crystal & space group & system & functional & result \\
\hline
hexagonal Au15Pt & P-6m2 & - & HSE06 & DOS within ~0.4 eV of EF 0.270 states/eV per atom \\
cubic AlMn2W (110) & Fm-3m & d_slab = 8.3 Å & LDA & net magnetic moment μ 0.5 μB per atom \\
monoclinic Cs2S4Sn2Sr & C2/m & - & HSE06 & volume 33 A^3/atom \\
HfTiCu3 & P4/nmm & Ta substituting for Hf, 1 in 8 & PBEsol & energy of substitution 0.8 eV \\